Simulation summary

Be4Al7CrO16 in Pm
functional: HSE06, on the structure from r²SCAN+U
ε$_∞$: 3.14

Li2MgAlBTe5 in C2221
functional: B3LYP
ε$_∞$: 5.68
wavenumber of the lowest optical phonon at the Γ point: 43 cm^-1
highest zone-centre vibrational frequency including the LO shift: 501 cm^-1

Al$_4$Na$_{11}$KF$_{24}$ in No. 1
functional: r2SCAN
ε$_∞$: 1.85
wavenumber of the lowest optical phonon at the Γ point: 54 cm^-1
highest zone-centre vibrational frequency including the LO shift: 682 cm^-1
mean polar phonon frequency: 145 cm^-1

TiBeO$_3$ in No. 148
functional: r²SCANh
ε$_∞$: 4.32
wavenumber of the lowest optical phonon at the Γ point: 188 cm^-1
highest zone-centre vibrational frequency including the LO shift: 996 cm^-1

SrZnO2 in Cmcm
functional: r2SCAN
ε$_∞$: 3.87
wavenumber of the lowest optical phonon at the Γ point: 25 cm^-1
highest zone-centre vibrational frequency including the LO shift: 676 cm^-1
mean polar phonon frequency: 26 cm^-1

WSi$_2$O$_6$ in No. 15
functional: HSE06, on the structure from r²SCAN+U
ε$_∞$: 3.25

AcZrNbO6 in P312
functional: PBE0
ε$_∞$: 3.90
wavenumber of the lowest optical phonon at the Γ point: 77 cm^-1
highest zone-centre vibrational frequency including the LO shift: 736 cm^-1

FeB2O4 in I-42d
functional: HSE06, on the structure from r²SCAN+U
ε$_∞$: 3.02

ThTiO4 in I41/a
functional: r2SCAN
ε$_∞$: 4.80
wavenumber of the lowest optical phonon at the Γ point: 112 cm^-1
highest zone-centre vibrational frequency including the LO shift: 814 cm^-1
mean polar phonon frequency: 189 cm^-1

AuAgNa$_2$Se$_2$ in No. 12
functional: r2SCAN
ε$_∞$: 4.82
wavenumber of the lowest optical phonon at the Γ point: 41 cm^-1
highest zone-centre vibrational frequency including the LO shift: 254 cm^-1

Bi$_2$Pb$_3$Te$_6$ in No. 166
functional: r2SCAN
ε$_∞$: 24.19

LaSbS$_3$ in No. 11
functional: r²SCANh
ε$_∞$: 7.68
wavenumber of the lowest optical phonon at the Γ point: -58 cm^-1
highest zone-centre vibrational frequency including the LO shift: 386 cm^-1

Zn$_2$MgCaO$_4$ in No. 36
functional: r2SCAN
ε$_∞$: 3.52
wavenumber of the lowest optical phonon at the Γ point: 89 cm^-1
highest zone-centre vibrational frequency including the LO shift: 638 cm^-1
mean polar phonon frequency: 364 cm^-1

V$_2$BiLaO$_8$ in No. 82
functional: r2SCAN
ε$_∞$: 5.40
wavenumber of the lowest optical phonon at the Γ point: 24 cm^-1
highest zone-centre vibrational frequency including the LO shift: 902 cm^-1
mean polar phonon frequency: 28 cm^-1

Ta$_3$GaN$_6$ in No. 36
functional: r²SCANh
ε$_∞$: 9.79
wavenumber of the lowest optical phonon at the Γ point: 63 cm^-1
highest zone-centre vibrational frequency including the LO shift: 847 cm^-1

Sn$_3$TiO$_8$ in No. 71
functional: HSE06
ε$_∞$: 4.32
wavenumber of the lowest optical phonon at the Γ point: 110 cm^-1
highest zone-centre vibrational frequency including the LO shift: 787 cm^-1

Mo$_3$ZnO$_7$ in No. 146
functional: r²SCANh
ε$_∞$: 7.14
wavenumber of the lowest optical phonon at the Γ point: 183 cm^-1
highest zone-centre vibrational frequency including the LO shift: 843 cm^-1

BeCN$_2$ in No. 122
functional: r²SCANh
ε$_∞$: 3.45
wavenumber of the lowest optical phonon at the Γ point: 144 cm^-1
highest zone-centre vibrational frequency including the LO shift: 2323 cm^-1

MoAlY$_2$O$_6$ in No. 14
functional: HSE06, on the structure from r²SCAN+U
ε$_∞$: 4.28

Na$_5$C$_2$N$_7$ in No. 139
functional: r2SCAN
ε$_∞$: 2.69
frequency of the lowest-lying optical mode: 96 cm^-1
highest zone-centre vibrational frequency including the LO shift: 2214 cm^-1
Pekar factor 1/ε$_∞$ − 1/ε_0: 0.223

Ga$_2$BeO$_4$ in No. 148
functional: r2SCAN
ε$_∞$: 3.13
wavenumber of the lowest optical phonon at the Γ point: 94 cm^-1
highest zone-centre vibrational frequency including the LO shift: 894 cm^-1
mean polar phonon frequency: 320 cm^-1

AlCuSi$_2$P$_4$ in No. 121
functional: HSE06+D3
ε$_∞$: 9.33
wavenumber of the lowest optical phonon at the Γ point: 127 cm^-1
highest zone-centre vibrational frequency including the LO shift: 563 cm^-1

HfYBaN$_3$ in No. 15
functional: HSEsol
ε$_∞$: 6.42
wavenumber of the lowest optical phonon at the Γ point: 59 cm^-1
highest zone-centre vibrational frequency including the LO shift: 786 cm^-1

zinc-blende BP in F-43m
functional: HSE06
ε$_∞$: 8.35
wavenumber of the lowest optical phonon at the Γ point: 843 cm^-1
highest zone-centre vibrational frequency including the LO shift: 847 cm^-1
measured: electronic permittivity 8.2 (zinc-blende)